DFT results

Task: estimate the GFN1-xTB (tight binding) result for monoclinic NbMo3S7Se (space group Pm) (-3% equibiaxial strain in (001)) (remark: doubtful: it relaxed to a cell whose proportions differ from the given one's by over 8%).
Answer: DOS near EF (about ±0.4 eV) 0.376 states/eV per atom, strain energy 17.07 meV atom⁻¹ and half-trace of the in-plane stress tensor (compression negative) -5.694 GPa

Task: estimate the PBEsol result for triclinic ZrW3O8 (space group P1).
Answer: DOS near EF (about ±0.4 eV) 0.408 states/eV per atom

Q: What does LDA give for tetragonal Nb4FeSi (space group P4/mcc)?
A: The DOS near EF (about ±0.4 eV) is 0.988 states/eV per atom.

Q: What does PBEsol give for hexagonal CuZn2O3 (space group P63mc) (remark: doubtful)?
A: The DOS near EF (about ±0.4 eV) is 0.494 states/eV per atom.

Task: estimate the PBEsol result for trigonal ReWS4 (space group P-3m1) (remark: doubtful).
Answer: DOS near EF (about ±0.4 eV) 0.445 states/eV per atom

Q: What does optB88-vdW give for monoclinic HfZrTi2Se8 (space group P2/m)?
A: The DOS near EF (about ±0.4 eV) is 0.233 states/eV per atom.

Q: What does r2SCAN give for monoclinic Hf2Sb2TeSe (space group P21/m) (under an applied pressure of 3 GPa)?
A: The DOS near EF (about ±0.4 eV) is 0.391 states/eV per atom.

Task: estimate the PBE+rVV10L result for orthorhombic Ti4CoAl7 (space group Imm2).
Answer: DOS near EF (about ±0.4 eV) 0.627 states/eV per atom

Task: estimate the PBEsol result for orthorhombic ThReB4 (space group Cmmm) (+1% equibiaxial strain in (001)).
Answer: DOS near EF (about ±0.4 eV) 0.300 states/eV per atom, strain energy 3.615 meV atom⁻¹ and half-trace of the in-plane stress tensor (compression negative) 5.085 GPa

Q: What does PBEsol give for 312 MAX phase Ti3C2Ge?
A: The DOS near EF (about ±0.4 eV) is 0.306 states/eV per atom.

Task: estimate the PBE result for cubic SrMn3V4O12 (space group Im-3).
Answer: DOS near EF (about ±0.4 eV) 0.420 states/eV per atom, degree of spin polarisation around EF 82.80 % and maximum local spin moment 3.952 μB

Task: estimate the revPBE result for orthorhombic CaAgO2 (space group Cmme).
Answer: DOS near EF (about ±0.4 eV) 0.214 states/eV per atom

Q: What does TPSS give for orthorhombic Fe3CoPt4Ni4 (space group Pmm2)?
A: The DOS near EF (about ±0.4 eV) is 0.847 states/eV per atom, the degree of spin polarisation around EF is -51.81 % and the maximum local spin moment is 3.114 μB.

Task: estimate the PBE result for a sheet of InF2.
Answer: DOS near EF (about ±0.4 eV) 0.289 states/eV per atom

Task: estimate the LDA result for Mo3SnS8 (space group Pmm2) (+2.4% biaxial strain in the (010) plane) (remark: doubtful: the average over energy may be far from the value at the Fermi level itself, and can even change the other way).
Answer: DOS near EF (about ±0.4 eV) 0.237 states/eV per atom

Task: estimate the rVV10 result for tetragonal PdNi2GeSi2 (space group P4mm) (under an applied pressure of 4 GPa).
Answer: DOS near EF (about ±0.4 eV) 0.289 states/eV per atom